DFT results

- (0001) surface of β-Si3N4 bearing 6.0 Si-H bonds and 6.0 NH groups per square nanometer, RuO4 adsorbed, simulation cell cross-section 1.50 nm²: transition-state theory on r2SCAN+rVV10 (remark: not checked against measurements; an electron probably moves on adsorption) activation energy for molecular desorption from the Arrhenius equation at 250 °C 0.45 eV, log10(ν_des / s⁻¹) for desorption of the intact molecule at 250 °C 15.1, common logarithm of k_des in s⁻¹ for the molecularly adsorbed species leaving intact at 150 °C 9.8, common logarithm of k_des in s⁻¹ for the molecularly adsorbed species leaving intact at 250 °C 10.8, common logarithm of k_des in s⁻¹ for the molecularly adsorbed species leaving intact at 350 °C 11.5, common logarithm of k_des in s⁻¹ for the molecularly adsorbed species leaving intact at 450 °C 11.9
- model SiOCH surface (methylated a-SiO2, 2.8 Si-CH3 and 1.4 OH per nm²) bearing O-MoOCl3* formed from O-H* and MoOCl4 with release of HCl, H2 adsorbed, simulation cell cross-section 1.45 nm²: transition-state theory on HSE06-D3(BJ)//r2SCAN+rVV10 (remark: not checked against measurements; one patch of a glass that a learned potential made; the reference surface relaxed to a lower form; the slab may have a lower form) activation energy for molecular desorption from the Arrhenius equation at 250 °C 0.01 eV, common logarithm of k_des in s⁻¹ for the molecularly adsorbed species leaving intact at 150 °C 12.3, common logarithm of k_des in s⁻¹ for the molecularly adsorbed species leaving intact at 250 °C 12.3, common logarithm of k_des in s⁻¹ for the molecularly adsorbed species leaving intact at 350 °C 12.3, common logarithm of k_des in s⁻¹ for the molecularly adsorbed species leaving intact at 450 °C 12.3
- clean W(110), MoCl5 adsorbed on a full inhibitor layer of dichlorodimethylsilane (bound by SiMe2Cl2 → SiC2H6* + 2 Cl*; 2.0 per nm²), less one molecule per cell,, simulation cell cross-section 1.48 nm²: transition-state theory on optB88-vdW//r2SCAN+rVV10 (remark: not checked against measurements; the inhibitors move aside, over an unknown barrier; with estimated vibrations) activation energy for molecular desorption from the Arrhenius equation at 400 °C 5.98 eV, common logarithm of k_des in s⁻¹ for the molecularly adsorbed species leaving intact at 250 °C -38.9, common logarithm of k_des in s⁻¹ for the molecularly adsorbed species leaving intact at 400 °C -26.1, common logarithm of k_des in s⁻¹ for the molecularly adsorbed species leaving intact at 550 °C -17.9
- amorphous HfO2 with 6.7 OH per nm², bis(cyclopentadienyl)dimethylhafnium adsorbed on a full inhibitor layer of butanethiol (bound by BuSH + OH* → C4H9S* + H2O; 3.3 per nm²), less one molecule per cell,, 1.19 nm² cell: transition-state theory on r2SCAN+rVV10 (remark: not checked against measurements; one patch of a glass that a learned potential made; with estimated vibrations) activation energy for molecular desorption from the Arrhenius equation at 250 °C 0.70 eV, log10(ν_des / s⁻¹) for desorption of the intact molecule at 250 °C 17.8, common logarithm of k_des in s⁻¹ for the molecularly adsorbed species leaving intact at 150 °C 9.5, common logarithm of k_des in s⁻¹ for the molecularly adsorbed species leaving intact at 250 °C 11.1, common logarithm of k_des in s⁻¹ for the molecularly adsorbed species leaving intact at 350 °C 12.1
- clean Mo(110), MoCl5 adsorbed on a full inhibitor layer of pinacolborane (bound by HBpin → BC6H12O2* + ½ H2; 2.6 per nm²), simulation cell cross-section 1.54 nm²: transition-state theory on r2SCAN+rVV10 (remark: not checked against measurements; each molecule is taken to wait as the bound ion; the adsorbed precursor is ionized, so this holds only at about one per cell; with estimated vibrations) activation energy for molecular desorption from the Arrhenius equation at 400 °C 2.08 eV, log10(ν_des / s⁻¹) for desorption of the intact molecule at 400 °C 16.8, common logarithm of k_des in s⁻¹ for the molecularly adsorbed species leaving intact at 250 °C -3.3, common logarithm of k_des in s⁻¹ for the molecularly adsorbed species leaving intact at 400 °C 1.2, common logarithm of k_des in s⁻¹ for the molecularly adsorbed species leaving intact at 550 °C 4.1
- clean Cu(111), bis(diethylamino)silane adsorbed, simulation cell cross-section 1.48 nm²: transition-state theory on r2SCAN+rVV10 activation energy for molecular desorption from the Arrhenius equation at 250 °C 1.77 eV, log10(ν_des / s⁻¹) for desorption of the intact molecule at 250 °C 20.0, common logarithm of k_des in s⁻¹ for the molecularly adsorbed species leaving intact at 150 °C -1.1, common logarithm of k_des in s⁻¹ for the molecularly adsorbed species leaving intact at 250 °C 3.0, common logarithm of k_des in s⁻¹ for the molecularly adsorbed species leaving intact at 350 °C 5.7, common logarithm of k_des in s⁻¹ for the molecularly adsorbed species leaving intact at 450 °C 7.6
- clean Ru(0001), bis(cyclopentadienyl)ruthenium adsorbed on a full inhibitor layer of aniline (bound by aniline → C6H6N* + ½ H2; 1.9 per nm²), less one molecule per cell,, simulation cell cross-section 1.57 nm²: transition-state theory on r2SCAN+rVV10 (remark: not checked against measurements; with estimated vibrations) activation energy for molecular desorption from the Arrhenius equation at 250 °C 2.52 eV, log10(ν_des / s⁻¹) for desorption of the intact molecule at 250 °C 17.3, common logarithm of k_des in s⁻¹ for the molecularly adsorbed species leaving intact at 150 °C -12.7, common logarithm of k_des in s⁻¹ for the molecularly adsorbed species leaving intact at 250 °C -7.0, common logarithm of k_des in s⁻¹ for the molecularly adsorbed species leaving intact at 350 °C -3.1
- bare TiN(100), bis(ethylcyclopentadienyl)ruthenium adsorbed on a full inhibitor layer of 1,2,4-triazole (bound by triazole → C2H2N3* + ½ H2; 5.6 per nm²), 1.78 nm² cell: transition-state theory on r2SCAN+rVV10 (remark: not checked against measurements; with estimated vibrations) activation energy for molecular desorption from the Arrhenius equation at 250 °C 0.89 eV, log10(ν_des / s⁻¹) for desorption of the intact molecule at 250 °C 18.2, common logarithm of k_des in s⁻¹ for the molecularly adsorbed species leaving intact at 150 °C 7.6, common logarithm of k_des in s⁻¹ for the molecularly adsorbed species leaving intact at 250 °C 9.7, common logarithm of k_des in s⁻¹ for the molecularly adsorbed species leaving intact at 350 °C 11.0